{"compound": "ZnCo4O5", "space_group": "I-4", "method": "PBE+U", "total magnetic moment per atom [μB/atom]": 0.00}
{"compound": "K2MnVF6", "space_group": "Fm-3m", "method": "r2SCAN", "volume per atom [Å^3/atom]": 14.3}
{"compound": "Ba2La2Cu2Ti2O11", "space_group": "P4/mmm", "method": "r2SCAN", "volume per atom [Å^3/atom]": 12.9}
{"compound": "Li6NI2Cl", "space_group": "I4/m", "method": "HSE06", "theoretical direct gap E_g^dir [eV]": 3.73}
{"compound": "CsRbMgBr2Cl2", "space_group": "Pnma", "method": "r2SCAN", "volume per atom [Å^3/atom]": 35.1}
{"compound": "RhPt4Ga2Si", "space_group": "Pbam", "method": "PBE", "total magnetic moment per atom [μB/atom]": 0.00}
{"compound": "SrMnP2", "space_group": "Cccm", "method": "r2SCAN", "ΔH_f [eV per atom]": -0.81}
{"compound": "LiLuPb", "space_group": "Pnma", "method": "r2SCAN", "mass density [g cm⁻³]": 9.55, "cohesion energy [eV per atom]": 3.48, "D(E_F) [per eV per atom]": 0.16}
{"compound": "YPaPt2", "space_group": "Pmc2_1", "method": "r2SCAN", "theoretical energy gap [eV]": 0.00}
{"compound": "RuNbO4", "space_group": "I4_1md", "method": "r2SCAN", "largest site-resolved magnetic moment [Bohr magnetons]": 0.59, "magnetization [T]": 0.17, "magnitude of the spin polarisation of the Fermi-level density of states [%]": 100}
{"compound": "Cs4MnSe4", "space_group": "Ama2", "method": "r²SCAN+rVV10", "total magnetic moment per atom [μB/atom]": 0.00}
{"compound": "CsTl4Cl5", "space_group": "I4/m", "method": "PBE", "ΔH_f [eV per atom]": -1.24}
{"compound": "Gd4CON2", "space_group": "R-3m", "method": "r2SCAN", "mass density [g cm⁻³]": 9.00, "formation energy with respect to competing phases [meV per atom]": 49, "cohesion energy [eV per atom]": 6.27, "D(E_F) [per eV per atom]": 0.15}
{"compound": "K2Cu3CoO6", "space_group": "R-3m", "method": "r2SCAN", "ΔH_f [eV per atom]": -1.13}
{"compound": "LuOCl", "space_group": "Pmmn", "method": "G0W0 with spin-orbit coupling", "theoretical energy gap [eV]": 7.12}
{"compound": "Rh7Al6", "space_group": "R-3m", "method": "r2SCAN", "ΔH_f [eV per atom]": -1.02}